Computed values

Formula & Case & Method & Remark & ²H quadrupole coupling C_Q (eQV_zz/h) [MHz] & η$_Q$ \\
\hline
a-In–Ga–Zn–O with cation ratio In:Ga:Zn = 5:1:3 & H atom (of a hydroxyl; nearest O at 1.002 and 1.67 Å; its O has Zn at 2.03 Å (which has 3 O), In at 2.18 Å (5 O), In at 2.36 Å (6 O)) at interstitial H (charge -1; as a hydroxyl; nearest metals Zn at 2.4 Å, In at 2.6 Å, Zn at 2.6 Å, In at 2.7 Å and Zn at 2.9 Å) & LAK on r2SCAN geometries & such values missed their lab check, which had only other elements; a learned potential made the glass; it may ionize in a larger cell; metals trap two of the electrons, and in HSE06 such forms are almost never as stable as charge +1; includes a lasting rearrangement of the glass & 0.186 & 0.07 \\
amorphous In-Ga-Zn oxide (In:Ga:Zn = 3:1:2) & H atom (neighbours Zn at 1.65 Å (which has 3 O), Zn at 1.72 Å (4 O); nearest O at 2.67 and 2.70 Å) at interstitial H (charge -1; as H on metal; nearest metals Zn at 1.7 Å, Zn at 1.7 Å, In at 3.0 Å, In at 3.2 Å and Ga at 3.3 Å) & r2SCAN & such values missed their lab check, which had only other elements; a learned potential made the glass; the structure isn't a minimum in HSE06; usually not the lowest form at this charge; includes a lasting rearrangement of the glass & 0.069 & 0.27 \\
InGaZnO$_4$ quenched into the amorphous state at 3 K ps⁻¹ & H atom (neighbours Zn at 1.72 Å (which has 4 O), In at 1.96 Å (5 O); nearest O at 2.58 and 2.58 Å) at an O vacancy holding one H (charge +1; as H on metal; the missing O was bonded to 2 Ga and 1 Zn; nearest metals Ga at 1.8 Å, Ga at 2.0 Å, Zn at 2.7 Å, Zn at 2.9 Å and Zn at 3.2 Å) & HSE06 on r2SCAN geometries & such values missed their lab check, which had only other elements; a learned potential made the glass & 0.037 & 0.62 \\
a-In–Ga–Zn–O with cation ratio In:Ga:Zn = 3:2:1 & H atom (of a hydroxyl; nearest O at 0.972 and 2.04 Å; its O has Ga at 1.88 Å (which has 5 O), In at 2.42 Å (5 O)) at interstitial H (charge -1; as a hydroxyl; nearest metals Ga at 2.4 Å, In at 2.8 Å, In at 2.9 Å, In at 3.1 Å and Ga at 3.1 Å) & LAK on r2SCAN geometries & such values missed their lab check, which had only other elements; a learned potential made the glass; metals trap two of the electrons, and in HSE06 such forms are almost never as stable as charge +1; includes a lasting rearrangement of the glass & 0.276 & 0.03 \\